Computed values

HfO2 (Pca2₁) doped with Sn at 25% of the cation sublattice (stress-free, one Hf24Sn8O64 SQS, homogeneous ferroelectric reversal along the tetragonal-mediated path) was studied in r2SCAN+rVV10 (remark: not checked against measurements; the tetragonal structure is distorted), where its switching barrier equals 64.8 meV per formula unit, its energy of the reversed state relative to the start, with the dopants left in place equals -0.7 meV per formula unit and its spontaneous polarization (half the charge switched along c) equals 44.7 μC/cm².